Calculated properties

According to DFT-r2SCAN, Hf2Mn3Fe(10-10) surface in P63/mmc, #194 (film 4.2 angstroms in thickness) has an electron work function of 3.7 eV.
At the DFT-PBEsol level, the (0001) surface of YLuO3 in R-3 (5.0 Å film) shows an electron affinity χ of 1.3 eV.